GGA-PBE gives a (110) slab of Nb (about 9 Å thick, with Au for the outermost Nb) a mean nearest-neighbour distance of 2.793 Å, a geometric thickness (center to center of the outermost atoms) of 6.796 Å and a nearest-neighbour distance from a substitution site to the rest of the slab of 2.824 Å.

GGA-PBE predicts that trigonal ordered Mg<sub>0.5</sub>Zn<sub>0.5</sub>Se(11-20) (space group P3m1, #156) (8.3 Å film) has a mean nearest-neighbour distance of 2.470 Å, a slab thickness d between the centres of the outermost atoms of 6.774 Å and a minimum atomic pair distance r<sub>min</sub> of 2.404 Å.

r²SCAN gives rhombohedral Cd1 Hg1 S1 Te1(11-20) (space group R3m, #160) (6.7 Å film) a mean nearest-neighbour distance of 2.590 Å, a slab thickness d between the centres of the outermost atoms of 5.125 Å and a minimum atomic pair distance r<sub>min</sub> of 2.482 Å.

PBE+D3(BJ) gives a two-dimensional crystal of rhombohedral Bi3 Se4 (space group R-3m, #166) (2 layers) a mean nearest-neighbour distance of 2.906 Å, a geometric thickness (center to center of the outermost atoms) of 22.48 Å and an average interlayer spacing of 12.47 Å.

GGA-PBEsol gives monoclinic Pt1 Se1 Te1(010) (space group Cm, #8) (7.8 Å film) a mean nearest-neighbour distance of 2.509 Å, a slab thickness d between the centres of the outermost atoms of 6.304 Å and a minimum atomic pair distance r<sub>min</sub> of 2.404 Å.

GGA-PBE gives a (10-10) slab of O1 Ti2 (about 10 Å thick, with Ag for the outermost Ti) a mean nearest-neighbour distance of 2.104 Å, a geometric thickness (center to center of the outermost atoms) of 9.851 Å and a nearest-neighbour distance from a substitution site to the rest of the slab of 2.646 Å.

GGA-PBE predicts that the (010) surface of W3SiGe5 (space group Fmm2) (14.1 Å film) has a mean nearest-neighbour distance of 2.599 Å, a slab thickness d between the centres of the outermost atoms of 12.11 Å and a minimum atomic pair distance r<sub>min</sub> of 2.500 Å.

GGA-PBEsol predicts that L12 TiZn<sub>3</sub>(111) (6.7 Å film) has a mean nearest-neighbour distance of 2.678 Å, a slab thickness d between the centres of the outermost atoms of 4.472 Å and a minimum atomic pair distance r<sub>min</sub> of 2.647 Å.

GGA-PBEsol gives the (10-10) surface of PdNi (space group R-3m) (4.6 Å film) a mean nearest-neighbour distance of 2.427 Å, a slab thickness d between the centres of the outermost atoms of 3.450 Å and a minimum atomic pair distance r<sub>min</sub> of 2.362 Å.

GGA-PBE predicts that the (11-20) surface of CdNiSe2 (space group R3m) (8.2 Å film) has a mean nearest-neighbour distance of 2.380 Å, a slab thickness d between the centres of the outermost atoms of 7.259 Å and a minimum atomic pair distance r<sub>min</sub> of 2.269 Å.

GGA-PBE predicts that the (11-20) surface of FePd (space group R-3m) (6.8 Å film) has a mean nearest-neighbour distance of 2.581 Å, a slab thickness d between the centres of the outermost atoms of 5.445 Å and a minimum atomic pair distance r<sub>min</sub> of 2.474 Å.

PBE+D3(BJ) gives a two-dimensional crystal of orthorhombic O1 Sn1 (space group Pmn2<sub>1</sub>, #31) (2 layers) a mean nearest-neighbour distance of 2.152 Å, a geometric thickness (center to center of the outermost atoms) of 8.463 Å and an average interlayer spacing of 5.772 Å.

GGA-PBE predicts that orthorhombic Ge2 Si4 Ta2 Ti1(001) (space group C222, #21) (6.7 Å film) has a mean nearest-neighbour distance of 2.594 Å, a slab thickness d between the centres of the outermost atoms of 4.685 Å and a minimum atomic pair distance r<sub>min</sub> of 2.577 Å.

GGA-PBE gives trigonal Cd1 Mg1 S1 Se1(11-20) (space group P3m1, #156) (8.4 Å film) a mean nearest-neighbour distance of 2.490 Å, a slab thickness d between the centres of the outermost atoms of 7.076 Å and a minimum atomic pair distance r<sub>min</sub> of 2.389 Å.

GGA-PBEsol gives the (11-20) surface of HfZr2NbN4 (space group P-6m2) (4.6 Å film) a mean nearest-neighbour distance of 2.065 Å, a slab thickness d between the centres of the outermost atoms of 3.005 Å and a minimum atomic pair distance r<sub>min</sub> of 1.997 Å.

GGA-PBEsol predicts that the (11-20) surface of PbSiC2 (space group R3m) (6.8 Å film) has a mean nearest-neighbour distance of 1.837 Å, a slab thickness d between the centres of the outermost atoms of 6.694 Å and a minimum atomic pair distance r<sub>min</sub> of 1.400 Å.